Computed values

Ruddlesden-Popper Sr3Fe2O7 / r2SCAN+U / number of electrons in occupied 3d states per Fe atom: 5.6 / band center ε_3d − EF of occupied Fe states: -6.01 eV / number of electrons in occupied 2p states per O atom: 5.1 / band center ε_2p − EF of occupied O states: -2.47 eV
Cs2Cu3PuCl12 [C2/m] / r2SCAN+U+rVV10 / convex hull distance ΔE_hull: 85 meV per atom / density ρ: 3.58 g/cm³ / SOC-corrected formation energy: -1.447 eV per atom
Sc6CuSb2 [P-62m] / r2SCAN / net spin magnetic moment including spin–orbit interaction: 5.34 μB per formula unit
Ca6P2NCl3 [C2/m] / r2SCAN / dNN(Ca–N): 2.49 Å / dNN(Ca–P): 2.79 Å / dNN(Ca–Cl): 2.93 Å